| Formula | Symmetry | Case | Theory | Remark | Ionization potential [eV] |
|---|---|---|---|---|---|
| tetragonal BeHg3Te4 | I-42m | (100) facet, 15.7 Å film | PBEsol | doubtful: the cells may differ in a second way, such as a distortion that only some of them made, so their differences needn't come from the stated change | 5.0 |
| monoclinic MgBiS2Br | C2/m | (100) facet, 12.6 Å film | HISS | - | 6.1 |
| Be2Y2SiO7 | P-421m | (100) surface, 3.6 Å film | r²SCAN | - | 6.3 |
| monoclinic BeTlCl3 | C2/m | (110) facet, 6.8 Å film | r²SCAN | - | 7.3 |
| tetragonal Sr4BiTe2Br | I4/mmm | (100) facet, 13.2 Å film | PBEsol | - | 3.7 |
| monoclinic InGa2Al2Sb5 | Cm | (010) facet, 6.6 Å film | r²SCAN | - | 5.0 |
| monoclinic Bi2Sb2Ga2Te9 | C2/m | 2D form, 1 layer | HSE06 | doubtful: this k-mesh is coarse for a metal | 5.1 |
| AgP2VS6 | - | Sb substituting for P in a sheet, 1 in 4 | N12-SX | not the ground state; doubtful | 6.7 |
| Rb2NiS2 | Immm | (010) surface, 10.7 Å film | HISS | - | 4.7 |
| triclinic CsTiSeS2 | P-1 | (110) facet, 3.4 Å film | PBEsol | - | 3.4 |
| orthorhombic BaAu2GeTe4 | I222 | (010) facet, 4.0 Å film | PBEsol+D3(BJ) | - | 5.1 |
| rhombohedral InGaF6 | R-3 | (11-20) facet, 12.9 Å film | r²SCAN+D3(BJ)-ATM | - | 10.1 |
| tetragonal In2TeS4 | I4/m | (100) facet, 10.9 Å film | HSE06 | - | 6.7 |
| SbS2 | - | selenium at the sulfur position (Se_S) (next to 1 Sb) in a sheet, 1 in 20 | PBEsol | - | 4.8 |
| tetragonal In5PAs2Sb2 | I-4m2 | (100) facet, 8.8 Å film | r²SCAN | - | 4.8 |
| KGeF3 | - | (100) slab, about 14 Å thick (on the ordered crystal's own axes) | HISS | - | 6.2 |